Computed values

Task: estimate the r²SCAN+rVV10 result for the (001) surface of Y2OS2 (P21/c) (13.4 Å film).
Answer: conduction band minimum below the vacuum level 3.4 eV

Task: estimate the PET-MAD-S 1.6 (machine-learned potential) result for the (110) surface of Y8IrZn2 (C2/m) (14.5 Å film).
Answer: surface energy γ 1.1 J m⁻²

Q: What does GGA-PBEsol give for a neutral Ta vacancy (site 2 of 2) in Ta5Nb3C8 (P4/mmm) (32-atom cell)?
A: The DOS within ~0.4 eV of E$_F$ is 0.321 states/eV per atom.

When SiO2 (P3221) is measured, the band gap is 9.0 eV (quartz, approximate).
Task: estimate the DD-r²SCANH result for low quartz (silicon dioxide).
Answer: theoretical band-gap energy 10.4 eV

Q: What does OFR2 give for Bi substituting for Ge (site 1 of 5) in Sn4Si4C3Ge5 (P1) (1 in 10)?
A: The DOS within ~0.4 eV of E$_F$ is 0.154 states/eV per atom.

Q: What does SevenNet-l3i5 (machine-learned potential) give for zinc(II) oxide(110) surface (#108) (film thickness 9.0 Å)?
A: The surface energy γ is 0.9 J m⁻².

Q: What does HSE06 give for a neutral W vacancy (15-fold site) in W3RhB3 (Cmcm) (42-atom cell)?
A: The DOS within ~0.4 eV of E$_F$ is 0.328 states/eV per atom.

Q: What does r²SCAN give for Fe3Pt2 (I4/mmm)?
A: The heat of formation is -0.3 eV atom⁻¹.

Task: estimate the PET-MAD-S 1.6 (machine-learned potential) result for ordered Sn$_{0.5}$Ge$_{1.5}$C(11$\bar{2}$0) surface (#156) (film thickness 3.6 Å).
Answer: surface energy γ 0.9 J m⁻²

Task: estimate the AM05 result for Ca$_2$MnBiO$_6$ (#12).
Answer: total magnetic moment per atom 0.3 μB/atom

Task: estimate the SCAN+rVV10 result for V$_2$Sn(110) surface (#139) (film thickness 11.4 Å).
Answer: WF 4.6 eV

Task: estimate the r²SCAN result for Pu$_2$ZnGa$_3$ (#166).
Answer: volume per atom 19 Å³ per atom

Task: estimate the WC result for magnesium carbodiimide(11$\bar{2}$0) surface (#194) (film thickness 8.1 Å).
Answer: theoretical band-gap energy 3.2 eV

Task: estimate the PBEsol+DMFT result for WRu4Al3 (I4/mmm).
Answer: maximum long-time d-shell magnetic moment in the paramagnetic phase 0.037 μ_B, largest instantaneous d-shell magnetic moment 1.421 μ_B and quasiparticle mass enhancement factor m*/m$_b$ 1.100

Task: estimate the r²SCAN result for a (100) slab of HfMn$_2$P$_2$ (thickness ≈ 8 Å, indices referred to the ordered cell, Fe substituted for the outermost Mn) (remark: doubtful).
Answer: WF 4.6 eV

Q: What does HISS+SOC give for Lu$_2$ZrO$_5$(110) surface (#63) (film thickness 7.6 Å)?
A: The conduction band minimum below the vacuum level is 1.4 eV.